DFT results

Cu(111) with 1.1 I/nm² on the terrace, etch step *Cu + *I → CuI(g) (the Cu is an adatom, and takes I from the terrace), lateral cell area of 0.88 nm² by r2SCAN+rVV10 -> interatomic Cu-I distance in the activated complex (bond made by the reaction) 3.26 angstrom, Cu-I distance at the transition state, a bond that the reaction breaks, shorter of two 2.66 angstrom, Cu-I interatomic distance at the saddle point, longer of two bonds the reaction breaks 2.93 angstrom, lower limit of the imaginary vibrational frequency at the transition state 45 cm-1